SnS-structured monolayer GeS, at +1% biaxial strain, in a form with the polar displacement turned along the zigzag axis, on the polar form's lattice by DFT-LDA (remark: not checked against measurements) → energy relative to the polar phase 86.95 meV per 4-atom cell
SnS-structured monolayer GeSe, at +2% strain along the zigzag axis with the other axis held, in a form with the polar displacement turned along the zigzag axis, on the polar form's lattice by GGA-PBEsol (remark: not checked against measurements) → energy relative to the polar phase 11.18 meV per 4-atom cell
single-layer SnS sheet with the SnS-type lattice, at +4% strain along the armchair axis with the other axis held, in a form with no polar shift, on the polar form's lattice by r2SCAN meta-GGA (remark: not checked against measurements) → energy relative to the polar phase 391.48 meV per 4-atom cell
an SnS-type monolayer of SnTe, at +1% biaxial strain, in a form with the cell's two metals shifted opposite ways, on the polar form's lattice by r2SCAN meta-GGA (remark: not checked against measurements) → energy relative to the polar phase 57.22 meV per 4-atom cell